Computed values

WNiP2 in P63/mmc by r2SCAN+rVV10 => cell volume per atom 13.3 Å³/atom
TmPt4Hg in F-43m by r²SCAN => cell volume per atom 17.9 Å³/atom
KB2F7 in C2 by PBE => volumetric mass density 1.50 g cm⁻³, formation energy with respect to competing phases 10 meV per atom, cohesive energy (E_coh) 5.08 eV/atom
Ba2Fe2O5 (dibarium ferrite) in P-6m2 by r²SCAN => volumetric mass density 5.37 g cm⁻³, cohesive energy (E_coh) 5.37 eV/atom
PdHg in P6/mmm, without spin polarization by r²SCAN => E_form -0.21 eV/atom; vs experiment: PdHg (P4/mmm): formation enthalpy -11.3 kcal/mol
La2GeI2 in R-3m by r2SCAN+D4 => exfoliation energy 9.2 meV Å⁻², isolated-layer ionization energy IE (work function if metallic) 5.07 eV, net magnetic moment per unit area of a freestanding monolayer 0 μB per nm², computed monolayer E_g,dir − E_g 0.00 eV, computed ΔE_g (free-standing 1L − bulk) 0.02 eV
perovskite calcium zirconium sulfide by HSE06 => computed smallest direct band-gap energy E_g,dir 2.02 eV
YCo2In in Pmma, without spin polarization by r²SCAN => volumetric mass density 7.69 g cm⁻³, cohesive energy (E_coh) 4.08 eV/atom, DOS at the Fermi level 1.33 per eV per atom
BaAlSiH in P3m1 by r²SCAN => E_form -0.55 eV/atom
SmRh2 in P6/mmm by PBE => volumetric mass density 9.51 g cm⁻³, DOS at the Fermi level 1.78 per eV per atom
ordered WI1.5Cl1.5 in P-62m by r2SCAN+U+rVV10 => E_form -0.61 eV/atom
LaTi2Si2 in I4/mmm by PBE => cell volume per atom 20.0 Å³/atom
Li2LuScO4 in I-4m2 by PBE0 => computed smallest direct band-gap energy E_g,dir 6.75 eV, volumetric mass density 5.58 g cm⁻³
RaMg2Bi2 in P-3m1 by r2SCAN+rVV10 => volumetric mass density 6.54 g cm⁻³, formation energy with respect to competing phases -96 meV per atom, cohesive energy (E_coh) 2.82 eV/atom
KNaHf2O5 in Cmcm by r2SCANh => E_form -3.14 eV/atom
Li4CrN3 in C2/m by the RPA on formation and cohesion (on PBEsol's orbitals) => RPA energy of formation ΔE_f -0.64 eV/atom, cohesive energy E_coh from ACFDT-RPA 3.64 eV/atom